Calculated properties

hexagonal gallium mononitride, zinc–vacancy defect pair (Zn_Ga–v_Ga), charge -1, spin 3/2, about C1 symmetry, nucleus: N with 2 Ga at 1.90 Å and 1 Zn at 1.97 Å, with the most spin by r²SCAN on HSE06 geometries (remark: in a test radical the isotropic part was over 25% off the all-electron value) => ¹⁴N isotropic hyperfine coupling constant 20.1 MHz, nitrogen-14 anisotropic hyperfine parameter (A∥ − a)/2 12.2 MHz
a-In–Ga–Zn–O with cation ratio In:Ga:Zn = 2:3:1, Ga atom (bonded to 4 O; to 5 O without the defect; 2.45 Å from the defect) at an O vacancy holding one H (charge -1; as H on metal; the missing O was bonded to 2 In and 2 Ga; nearest metals Ga at 1.8 Å, In at 2.4 Å, Ga at 2.5 Å, In at 3.1 Å and In at 3.3 Å) by r2SCAN (remark: such values missed their lab check; a learned potential made the glass; it may ionize in a larger cell; metals trap two of the electrons, and in HSE06 such forms are almost never as stable as charge +1) => C_Q(⁷¹Ga) -10.5 MHz, EFG asymmetry parameter η 0.83
gaseous Mo(CO)4(py), name: tetracarbonyl(pyridine)molybdenum by binary-encounter-Bethe (BEB) theory on Hartree-Fock orbitals with an ωB97M-V threshold (remark: not checked against measurements) => maximum of the total ionization cross section σ_ion(E) for electron collisions 27.6 Å², peak position of the electron-impact ionization cross section 84 eV
hydroxylated m-HfO₂(-111) with terminal and bridging OH coverages of 2.3 and 2.3 nm⁻², Cl atom (in Cl2P; bonded to P, and to Hf of the surface) of reacted PCl3 (split into Cl2P (on Hf and O) and Cl (on Hf)), coverage 0.76 per nm² by PBEsol ΔSCF on r²SCAN+rVV10 geometries (remark: its lab check passed, but had no case like this; other products may be lower) => Cl 2p3/2 binding energy (referenced to the vacuum level of the adsorbate-free surface, calibrated to one measured line) 204.25 eV
the reaction Ru(PhEt)(chd)* + O* → Ru(cyclo[CH2CHCHCHCHCH])(PhEt)* + OH* on Ru(10-11), PhEt: ethylbenzene, chd: 1,3-cyclohexadiene by RPBE//rev-vdW-DF2 (remark: an adsorbed state has a lower form, perhaps behind a barrier; a lower path, on which other bonds change too, may exist) => activation barrier with respect to the separately adsorbed reactants 2.23 eV
non-crystalline LaAlO₃, reaction Al-O + HCl → Al-Cl + H-O of one molecule with one Al-O bond, mean over 3 typical bonds by PBE0-D3(BJ) on r²SCAN+rVV10 geometries (remark: the same calculation in r2SCAN+rVV10 missed its lab check on reaction energies; a learned potential made the glass; the search is unsure in glasses with a metal; many such bonds gave no path; at some sites the attacked bond doesn't fully break; at some sites it includes a lasting rearrangement of the glass) => energy of the product minus that of the free molecule plus the empty glass 0.63 eV
bare (111)-oriented aluminum surface, surface Al atom (bonded to 9 Al, and to C of the adsorbate; 0.3 Å above the adsorbate-free surface's top heavy atom) beside intact adsorbed hexafluorobutadiene, coverage 0.91 per nm² by PBEsol ΔSCF on r²SCAN+rVV10 geometries (remark: its lab check passed, but had no case like this; at best metastable, as a reacted form is lower) => BE(Al 2p3/2) relative to the Fermi edge with single-line experimental calibration 72.59 eV, Al 2p3/2 BE shift from the substrate signal -0.06 eV
α-aluminum(III) oxide (R-3c), carbon–carbon defect pair (C_O–C_O), charge -1, spin 1/2, about C1 symmetry, nucleus: Al with 5 O at 1.87 to 2.05 Å and 1 C at 1.92 Å, 2.76 Å from the atom with the most spin by HSE06 (remark: the isotropic part lacks core polarization) => isotropic component of the aluminum-27 hyperfine interaction 174 MHz, axial part b of the aluminum-27 hyperfine interaction (A∥ = A_iso + 2b) 8.92 MHz